Computed values

| Compound | Symmetry | System | Functional | Remark | Result | expt. |
|---|---|---|---|---|---|---|
| monoclinic C$_{8}$CoMnTa$_{6}$ | C2/m | (100) biaxial strain, ε = +2% | DFT (PBEsol) | - | cell length a 11.81 Å; b-axis length 4.487 Å; lattice parameter c 6.477 Å; density ρ 13.04 g cm⁻³; average nearest-neighbor distance ⟨d$_{NN}$⟩ 1.885 Å; distance from cobalt to the closest atom in its first coordination shell 2.067 Å | - |
| tetragonal N$_{3}$Nb$_{4}$ | - | (001) biaxial strain, ε = -3.6% | DFT (PBEsol) | - | cell length a 4.196 Å; lattice parameter c 8.711 Å; density ρ 8.959 g cm⁻³; average nearest-neighbor distance ⟨d$_{NN}$⟩ 2.098 Å; distance from nitrogen to the closest atom in its first coordination shell 2.098 Å; maximum distance from N to its first-shell neighbors 2.180 Å | unstrained N3Nb4 (tetragonal ordered, I4/mmm): a = 4.382, c = 8.632 Å; unstrained NbN0.75 (alloy, γ, I4/mmm): density 8.32 g/cm³ (pycnometric) |
| Sr2NbSnO6 | P4/mmm | - | MACE-MPA-0 (machine-learned potential) | - | volume 13.8 Å3/atom | - |
| Ba2SrTi3O9 | P4mm | - | DFT (LDA) | - | cell length a 3.912 Å; lattice parameter c 11.78 Å; density ρ 5.990 g cm⁻³; average nearest-neighbor distance ⟨d$_{NN}$⟩ 2.088 Å; distance from oxygen to the closest atom in its first coordination shell 1.858 Å; maximum distance from O to its first-shell neighbors 2.064 Å | - |
| orthorhombic GeO$_{4}$W | Pnna | - | DFT (r2SCAN) | - | maximum distance from W to its first-shell neighbors 2.086 Å | - |
| CaVAsO6 | Cm | - | PET-OMat-S (machine-learned potential) | - | volume 15.4 Å3/atom | - |
| tetragonal Ga$_{2}$LaO$_{6}$Y | P4/mmm | - | RPBE | - | formation enthalpy -2.32 eV per atom | - |
| monoclinic BiSbSeTe$_{2}$ | Cm | - | r²SCAN+rVV10 | doubtful: the gap is so narrow that the bands may be crossed or inverted | calculated bandgap 0.12 eV | - |